DD-PBE0 on HSE06 geometries gives B on Ga's site next to interstitial Be in wurtzite GaN (space group P63mc) (charge +1, spin 1/2, about Cs symmetry, nucleus: Ga with 4 N at 1.94 to 2.04 Å, 3.29 Å from the atom with the most spin) (remark: this charge is never the stable one; the isotropic part lacks core polarization) an A_iso(⁶⁹Ga) of 325 MHz and a Ga-69 dipolar hyperfine constant A_dip (A∥ = A_iso + 2A_dip) of 10.7 MHz.